Simulation summary

La1 Lu1 S2 (#166) by SevenNet-l3i5 (machine-learned potential) → bulk modulus 101 GPa
SrAg2Te2 (I4/mmm) by PET-OMAD-S (machine-learned potential) → bulk modulus 50 GPa
P1 S1 Sc2 (#123) by r2SCAN meta-GGA → bulk modulus 105 GPa
Ta2 Ti1 W3 (#123) by EAM (force field) → bulk modulus 227 GPa
In1 Ni5 Te1 (#123) by HSE06 hybrid DFT → bulk modulus 150 GPa
Sr2AgMg (Amm2) by GGA-PBEsol → bulk modulus 24 GPa
Al1 As1 Bi1 P1 (#9) by r2SCAN meta-GGA → bulk modulus 51 GPa
C1 Cd1 Hf2 (#166) by HSE06 hybrid DFT → bulk modulus 124 GPa